RPBE//r²SCAN+rVV10 gives the reaction O-SiMe3* + SiCl4 → O-SiCl3* + SiMe3Cl (inhibitor's displacement; following O-H* + SiMe3(NMe2) → O-SiMe3* + HNMe2; the grafted Si is bonded to one O of the surface) on α-cristobalite SiO2(101) with 4.9 single silanols per nm² (1.63 nm² cell) (remark: not checked against measurements) an activation barrier relative to the adsorbed state of 3.82 eV, an apparent activation energy (TS relative to the separated reactants) of 4.13 eV, a backward barrier from the adsorbed products of 4.03 eV and an overall activation energy, largest rise from any state to a later one, with desorption included of 4.13 eV.

r2SCAN gives the 13 O atoms (those within 4 Å of the defect) at an O vacancy holding one H (charge +1; as H on metal; the missing O was bonded to 1 In, 1 Ga and 2 Zn; nearest metals Ga at 1.9 Å, Zn at 2.1 Å, Zn at 2.5 Å, In at 2.6 Å and Ga at 3.5 Å) in amorphous InGaZnO₄ cooled from the melt at 3 K/ps (remark: not checked against measurements; a learned potential made the glass; without the cell's charged background, about 0.2 eV higher per unit of positive charge) an average initial-state O 1s BE shift vs. the same atoms in the defect-free cell of 0.09 eV.

harmonic transition-state theory on r²SCAN+rVV10//rev-vdW-DF2 gives the H-transfer step from adsorbed CH₂C(O)NC to the Ru(101̄5) surface, CH₂C(O)NC* → CHC(O)NC* + H* (remark: the same calculation in rev-vdW-DF2 missed its lab check on barriers) a log10(k1/s⁻¹), forward step, T = 200 °C of 6.5, a log10(k1/s⁻¹), forward step, T = 300 °C of 7.6, a log10(k1/s⁻¹), forward step, T = 400 °C of 8.4 and a base-10 logarithm of the per-site reverse rate constant in s⁻¹ at 300 °C and unit coverages of 7.6.

r²SCAN ΔSCF on r²SCAN+rVV10 geometries predicts that a Sn atom (in F3Sn; bonded to 3 F, and to 2 O of the surface) of reacted SnF4 (split into F3HOSn (with OH from the slab, on O) and F (on Al)) on α-Al₂O₃ (0001) (hydroxylated, bridging OH: 15.3 nm⁻²) (at a coverage of 0.73/nm²) (remark: not checked against measurements; other products may be lower; less sure, as electrons probably drifted into a level that the hole pulls down) has a ΔEB(Sn 3d5/2) relative to Sn bound to 4 F in SnF₄(g) of -3.98 eV and a Sn 3d5/2 BE shift due to final-state effects, referenced to Sn with 4 bonded F neighbors in SnF₄ vapor of -1.59 eV.